When Al2Mn3Si4 (space group No. 63) is calculated with DFT-r2SCAN, the net magnetization is 0.00 Bohr magnetons per atom.

When Co4FeLiO8 (space group No. 216) is calculated with r2SCAN+U, the largest site-resolved magnetic moment is 3.78 Bohr magnetons, the net magnetization is 0.00 T and the energy change from FM to the most stable non-FM ordering is -21 meV per magnetic atom.

We ran DFT-r2SCAN on the (010) face of CuRbS4 (space group No. 15) and found that its surface energy is 0.06 J m⁻².

When the (112) face of AgAuK4 (space group No. 97) is calculated with DFT-PBEsol, the electron work function is 2.17 eV.

When FeO6Ra2W (space group No. 139) is calculated with r2SCAN+U, the E_f is -2.59 eV atom⁻¹.

We ran DFT-r2SCAN on the (11-23) surface of BaCaHg4 (space group P6/mmm) and found that its surface energy is 0.60 J m⁻².

We ran DFT-r2SCAN on LiMo3O6 (space group No. 182) and found that its net magnetization is 0.00 Bohr magnetons per atom.

When B2Mg6N (space group No. 187) is calculated with DFT-r2SCAN, the mass per unit volume is 2.17 g/cm³, the decomposition energy ΔE_d (compound minus competing phases) is 93 meV per atom, the energy of cohesion is 3.29 eV atom⁻¹ and the density of states at the Fermi level is 0.25 per eV per atom.